Computed values

According to r2SCAN+rVV10, the band of the O-H stretch of OH bonded to Hf (the 3rd highest in wavenumber of 3 such; one mode per cell) at the reacting site before the step Hf-O-H* + SiMe3(NMe2) → Hf-O-SiMe3* + HNMe2 (earlier: HfCl4 binds at O-H and loses Cl as HCl, then H2O replaces the grafted group's Cl with OH, releasing HCl (three times)) on α-cristobalite SiO2(101) surface with 4.9 single silanol groups per nm² (1.6 nm² cell) (remark: not checked against measurements) has a per-cell infrared absorption intensity for light polarized normal to the surface of 21 km/mol.

At the rev-vdW-DF2 level, the band of the twist of SiH2 bonded to Cl and Ge (one mode per cell) at the reacting site after the step SiH3Cl(g) → SiH2Cl* + H* (at neighbouring atoms of two dimers in one row (bare Si and bare Ge)) on clean Si(001)-2×1 (2.4 nm² cell) (remark: not checked against measurements; the product may have lower forms) shows a per-cell infrared absorption intensity for light polarized normal to the surface of 0.0 km/mol.

At the rev-vdW-DF2 level, the band of the Ga-O stretch of O bonded to Ga and W (mixed with the W-O stretch of O bonded to Ga and W; one mode per cell) at the reacting site after the step O-H* + O-WF5* → (O)2WF4* + HF (earlier: WF6 binds at O-H and loses F as HF) on amorphous InGaZnO4 with 6.9 OH per nm² (1.2 nm² cell) (remark: not checked against measurements; one small patch, and a learned potential made the glass; the product may have lower forms) shows a per-cell infrared absorption intensity for light polarized normal to the surface of 10 km/mol.

According to r2SCAN+rVV10, the band of the C-C stretch of CH3 bonded to C (the 3rd highest in wavenumber of 3 such; 2 modes per cell) at the reacting site after the step N-H* + Mo(NtBu)2(NMe2)2 → N-Mo(NtBu)2(NMe2)* + HNMe2 on β-Si3N4(0001) with 6.0 NH2/nm² and 6.0 NH/nm² (1.5 nm² cell) (remark: not checked against measurements; the product may have lower forms) has a per-cell infrared absorption intensity for light polarized normal to the surface of 0.5 km/mol.

According to DFT-PBEsol, the band of the Mo-O stretch of O bonded to Mo (one mode per cell) at the reacting site after the step O-H* + O-MoO2Cl* → (O)2MoO2* + HCl (earlier: MoO2Cl2 binds at O-H and loses Cl as HCl) on hydroxylated monoclinic HfO2(001), with 7.6 bridging OH per nm² (1.1 nm² cell) (remark: not checked against measurements; the product may have lower forms) has a per-cell infrared absorption intensity for light polarized normal to the surface of 100 km/mol.

At the rev-vdW-DF2 level, the band of the up-and-down vibration of H bonded to three Ru (one mode per cell) at the reacting site after the step RuCp2 → C10H9Ru* + H* (RuCp2 dissociates at a C-H bond of a ring) on Ru(0001), with a quarter layer of O in hcp hollows (2×2) (1.0 nm² cell) (remark: not checked against measurements; the product may have lower forms) shows a per-cell infrared absorption intensity for light polarized normal to the surface of 0.0 km/mol.